Computed values

Calculations on TiNb2MoCo8 (space group P-4m2) (+1% biaxial strain in the (100) plane) with PET-OMat-S (machine-learned potential) yield a V/N of 12.5 Å3/atom.
With PBE+U, we obtain for BaSrHfTiO₆ (space group Pmmm) (-2% uniaxial deformation along [001]) a calculated band gap of 2.56 eV.
Calculations on SnSi₅C₆ (space group Cm) (+1.5% uniaxial deformation along [001], cell otherwise fixed) with HSE06@PBE yield a calculated band gap of 2.77 eV.
Calculations on titanium orthosilicate (space group Cmmm) with rigid-ion Morse (force field) (remark: without LO-TO splitting) yield a highest optical phonon frequency at Γ of 953 cm-1.
Calculations on Zn7S2Se5 (space group R3m) with SevenNet-l3i5 (machine-learned potential) yield an elastic modulus C44 of 20.19 GPa, a Poisson's ratio (Hill) of 0.332, an aggregate compressional wave velocity V_P of 4.407 km/s, a v_t (polycrystal) of 2.209 km/s and a Debye temperature from elastic constants of 260.7 K.
Calculations on MgZnSiSe₄ (space group C2/m) with SevenNet-0 (machine-learned potential) (remark: without LO-TO splitting) yield a highest optical phonon frequency at Γ of 385 cm-1.
Calculations on post-perovskite gallium sesquioxide with GFN1-xTB (tight binding) yield an energy difference ΔE with respect to the C2/m phase of 351.9 meV atom⁻¹.
With MACE-MPA-0 (machine-learned potential), we obtain for InAuO (space group Cmme) a V/N of 21.6 Å3/atom.
With DFT (PBEsol), we obtain for CdHgPBr (space group Pmm2) (under an applied pressure of 4 GPa) (remark: doubtful) a hole eff. mass (directional harmonic avg.) of 0.424 mₑ.
Calculations on CoAgCuAl (space group I4̄m2) (ε_biax = -2% in the (001) plane) with DFT (PBE) yield a net magnetization of 0.00 μB per atom.
Calculations on ZrPt₃Si₃Ge (space group Pm) with DFT (PBEsol) yield a unit-cell parameter a of 5.657 Å, a lattice constant b of 3.826 Å, a c-axis length of 5.938 Å, a ρ_calc of 10.96 g cm⁻³, a mean distance to the closest neighbouring atom of 2.481 Å and a lattice parameter β (conventional cell) of 100.9 °.
Calculations on Sr₂TiNbO₆ (space group P4/mmm) with SevenNet-l3i5 (machine-learned potential) yield a G_VRH of 81.05 GPa, a Young's modulus (Voigt–Reuss–Hill average) of 208.6 GPa, an elastic modulus C11 of 308.7 GPa, an elastic modulus C12 of 95.05 GPa, an elastic modulus C13 of 91.60 GPa and an elastic modulus C33 of 294.0 GPa.
Calculations on Li₂NbSbO₆ (space group R3) (lattice parameters set to Li₂NbBiO₆ values) with HSE06@PBE yield a calculated band gap of 4.42 eV.
Calculations on h-BN (space group P63/mmc) (-2.4% uniaxial strain along [1-100]) with revPBE yield a m_e* of 0.54 mₑ.
Calculations on ZrSnS2Se2 (space group P3m1) (-2% uniaxial strain along [1-100]) with PET-MAD-S 1.6+D3(BJ) (machine-learned potential) yield a strain-induced change in total energy of 3.336 meV atom⁻¹ and a σ (uniaxial, tension positive) of -2.228 GPa.
Calculations on Al₄Te₂SeS (space group P3m1) (ε_biax = +3% in the (0001) plane) with CHGNet 0.3.0+D3(BJ) (machine-learned potential) yield a V/N of 26.2 Å3/atom.
With DFT (PBE), we obtain for elemental selenium (space group C2/m) (remark: doubtful) a DOS near E_F (about ±0.2 eV) of 0.173 states/eV per atom.
Calculations on Ge₅Si₂C (space group P3m1) (+3% uniaxial deformation along [112̄0]) with DFT (PBEsol) yield a ⟨ε_⊥⟩ of -0.657 %.
With SevenNet-0 (machine-learned potential), we obtain for Mg2GeSiO6 (space group R3) a G_VRH of 93.73 GPa, a Young's modulus (Voigt–Reuss–Hill average) of 238.8 GPa, an elastic modulus C11 of 357.4 GPa, an elastic modulus C12 of 140.2 GPa, an elastic modulus C13 of 78.89 GPa and an elastic modulus C33 of 294.0 GPa.
Calculations on PbPt₂O₃ (space group Cmmm) with MACE-MPA-0 (machine-learned potential) yield a bulk modulus B of 90 GPa.
With DFT (PBE), we obtain for RuCoPtNi (space group Pmmm) a net magnetization of 0.83 μB per atom.
Calculations on Mg₂AgLi (space group Fm3̄m) (under an applied pressure of 8 GPa) with DFT (PBEsol) yield a DOS near E_F (about ±0.2 eV) of 0.316 states/eV per atom and an average v_F of 10.55 10⁵ m/s.
Calculations on ScAl4BN6 (space group Cm) (at 3 GPa) with DFT (PBE) yield a unit-cell parameter a of 11.22 Å, a lattice constant b of 3.129 Å, a c-axis length of 7.240 Å, a ρ_calc of 3.317 g cm⁻³, a mean distance to the closest neighbouring atom of 1.795 Å and an average Sc-site bond length (4 nearest neighbors) of 2.041 Å.
Calculations on Fe₃CoNi₂ (space group P4/mmm) (ε_biax = -1% in the (001) plane) with DFT (PBE) yield a V/N of 11.2 Å3/atom.
Calculations on TiNi3 (space group Pm-3m) (on the lattice of TiPt3) with DFT (PBEsol) yield a net magnetization of 0.00 μB per atom.
Calculations on GaVS₂Se₂ (space group Pm) (applied [001]–[010] shear of +3.6%) with PBE+D3(BJ) yield a DOS near E_F (about ±0.2 eV) of 0.486 states/eV per atom, a spin polarization ratio near the Fermi energy of 19.33 %, a maximum atom-resolved spin moment of 0.345 μ_B, a strain-induced change in total energy of 2.662 meV atom⁻¹ and a σ_shear of 1.185 GPa.
With DFT (PBE), we obtain for AgScF4 (space group R-3m) a G_VRH of 17.62 GPa, a Young's modulus (Voigt–Reuss–Hill average) of 48.85 GPa, an elastic modulus C11 of 105.2 GPa, an elastic modulus C12 of 71.89 GPa and an elastic modulus C13 of 49.11 GPa.
With PET-OMAD-S (machine-learned potential), we obtain for La3Sn (space group Pm-3m) (remark: without LO-TO splitting) a highest optical phonon frequency at Γ of 108 cm-1.
Calculations on GaAlNP (space group P3m1) (-2% biaxial strain in the (0001) plane) with DFT (PBEsol) (remark: without LO-TO splitting) yield a highest optical phonon frequency at Γ of 546 cm-1.
Calculations on Ni₁₁Ge₂Te₄ (space group P4mm) (ε_biax = -1% in the (001) plane) with rVV10 yield a unit-cell parameter a of 3.721 Å, a c-axis length of 19.45 Å, a ρ_calc of 8.021 g cm⁻³, a mean distance to the closest neighbouring atom of 2.533 Å, a minimum first-shell distance around Te of 2.525 Å and a distance from Te to its farthest first-shell neighbor of 2.636 Å.
Calculations on AgCuSnBi (space group P3m1) with rSCAN yield a V/N of 22.5 Å3/atom.
With DFT (PBE), we obtain for Cu₂Co₂N (space group P4/mmm) a V/N of 10.9 Å3/atom.